Simulation summary

Ag1 Cu1 La1 Y1 (110) surface (space group P4mm), 7.5 Å thick film
functional: SevenNet-l3i5 (machine-learned potential)
surface energy: 0.60 J/m²

Ga3 Mg4 Pt2 (100) surface (space group C2/m), 13.6 Å thick film
functional: r2SCAN+D3(BJ)-ATM
surface energy: 1.12 J/m²

MgVN2 (space group R-3m), (10-10) surface, 4.2 Å film
functional: mBEEF
remark: doubtful: it includes the strain energy of another functional's geometry
surface energy: 3.07 J/m²

Co2PdAl3 (space group P4/mmm), (110) surface, 4.0 Å film
functional: r2SCAN
surface energy: 1.93 J/m²

Sn7 Y3 (100) surface (space group Cmmm), 8.7 Å thick film
functional: PET-OMAD-S (machine-learned potential)
surface energy: 0.85 J/m²

Pt1 Rh1 W1 (110) surface (space group I4mm), 3.9 Å thick film
functional: r2SCAN
surface energy: 2.69 J/m²

Co1 P1 Te1 (010) surface (space group Pca2_1), 17.4 Å thick film
functional: LAK
remark: doubtful: it includes the strain energy of another functional's geometry
surface energy: 0.39 J/m²

Cd1 Pb4 S5 (001) surface (space group I4/m), 8.8 Å thick film
functional: PET-MAD-S 1.6 (machine-learned potential)
surface energy: 0.28 J/m²

Ta1 V2 W3 (101) surface (space group P4/mmm), 11.8 Å thick film
functional: r2SCAN-L
remark: doubtful: it includes the strain energy of another functional's geometry
surface energy: 3.12 J/m²

ScPtPdIn (space group F-43m), (110) surface, 4.6 Å film
functional: r2SCAN
surface energy: 1.20 J/m²

Au1 La1 Zn2 (001) surface (space group Cmcm), 6.8 Å thick film
functional: HSE06
remark: doubtful: it includes the strain energy of another functional's geometry
surface energy: 1.01 J/m²

Nb1 O4 V1 (100) surface (space group Cmm2), 9.9 Å thick film
functional: PET-OMat-S (machine-learned potential)
surface energy: 1.21 J/m²